BEEF-vdW run on V8Ge (vanadium germanide) (I4/mmm, No. 139) finished: cell volume per atom = 14 Å^3/atom
SevenNet-0 (machine-learned potential) run on Ni3 O7 P1 (R3m, No. 160) (remark: not the ground state; doubtful: it relaxed to a cell whose proportions differ from the given one's by over 8%; without LO-TO splitting) finished: ω_max(Γ) = 902 1/cm
PBEsol run on FeNi2Co9N3 (iron nickel cobalt nitride) (P-3m1, No. 164) finished: net spin moment = 1.1 μB per atom
r2SCAN run on Mn-Pt-Fe compound MnPtFe6 (P-6m2, No. 187) finished: heat of formation = 0.0 eV atom⁻¹